{"compound": "KLi2F3", "space_group": "No. 71", "system": "-0.8% (010) biaxial strain", "method": "DFT-PBEsol", "energy relative to the unstrained cell [meV/atom]": 0.394, "mean in-plane stress, positive in tension [GPa]": -0.703}